Computed values

## trigonal CsLiVCl6 (cesium lithium vanadium chloride) (space group P312)
r2SCAN+U+rVV10 results
magnetic moment per atom: 0.11 Bohr magnetons per atom

## monoclinic Sr3TcO6 (strontium technetium oxide) (space group P2_1/c)
r2SCAN results
magnetic moment per atom: 0.10 Bohr magnetons per atom

## orthorhombic intermetallic ScFeIr (space group Imma)
r2SCAN results
magnetic moment per atom: 0.85 Bohr magnetons per atom

## tetragonal intermetallic VSn2 (space group I4/mcm)
r2SCAN results
magnetic moment per atom: 0.00 Bohr magnetons per atom

## monoclinic LaRhF7 (lanthanum rhodium fluoride) (space group P2_1/c)
r2SCAN results
magnetic moment per atom: 0.00 Bohr magnetons per atom

## Li8OsO6 (space group P-1)
r2SCAN results
magnetic moment per atom: 0.00 Bohr magnetons per atom

## cubic NaRa2IrO6 (sodium radium iridium oxide) (space group Fm-3m)
r2SCAN results
magnetic moment per atom: 0.00 Bohr magnetons per atom

## cubic intermetallic MnNiPdAl (space group F-43m)
r2SCAN results
magnetic moment per atom: 1.14 Bohr magnetons per atom

## tetragonal EuNi2SiP (space group I4mm)
r2SCAN results
magnetic moment per atom: 0.00 Bohr magnetons per atom

## tetragonal Ti2MnIr2ZnAl2 (space group P-4m2)
r2SCAN results
magnetic moment per atom: 0.00 Bohr magnetons per atom

## orthorhombic intermetallic VFe14Ir (space group Cmmm)
r2SCAN results
magnetic moment per atom: 2.19 Bohr magnetons per atom

## hexagonal intermetallic U3NiRu2Al3 (space group P-62m)
r2SCAN results
magnetic moment per atom: 0.00 Bohr magnetons per atom

## Y2Co2Ag (space group Cmmm)
r2SCAN results
magnetic moment per atom: 0.00 Bohr magnetons per atom

## trigonal CsCaNpCl6 (cesium calcium neptunium chloride) (space group P-31c)
r2SCAN+rVV10 results
magnetic moment per atom: 0.44 Bohr magnetons per atom

## Ba4GeP (space group P4/mmm)
r2SCAN results
magnetic moment per atom: 0.17 Bohr magnetons per atom

## triclinic Na6Co(SO4)4·4H2O (space group P-1)
r2SCAN+U results
magnetic moment per atom: 0.08 Bohr magnetons per atom